First-principles data

| crystal | case | method | remark | result |
|---|---|---|---|---|
| B/Ir(211) (stepped surface) | B coverage 1.4 atoms/nm², lowest-energy site | rev-vdW-DF2 | - | frequency ν of the softest of the three localized B modes with the host held fixed 411 1/cm; middle of the three vibrational frequencies of B (host atoms fixed) 527 1/cm; highest of the three vibrational frequencies of B (host atoms fixed) 552 1/cm |
| additional B atom in a-Ti$_{42}$Si$_8$N$_{50}$ | in one cell, at the most stable site, with nearby atoms Si 1.91, Si 1.98, Ti 2.16, Ti 2.28, Ti 2.34, Ti 2.35 Å away | r²SCAN | a learned potential made the glass | frequency of the lowest of three localized B vibrations with the host held fixed 497 1/cm; B vibrational frequency (host atoms fixed, middle of three modes) 651 1/cm; highest of the three B vibrational frequencies with host atoms fixed 800 1/cm |